germanium-I, tin on a lattice site complexed with a hydrogen interstitial defect, at the measured lattice, charge 0, spin 1/2, about C3v symmetry, nucleus: Ge with 4 Ge at 2.45 to 2.46 Å, 9.14 Å from the atom with the most spin, mean of 3 alike by HSE06 (remark: this charge is never the stable one; sensitive to the k-mesh; the isotropic part lacks core polarization) → isotropic ⁷³Ge hyperfine coupling a -3.20 MHz, axial ⁷³Ge hyperfine coupling b (A∥ = a + 2b) -0.42 MHz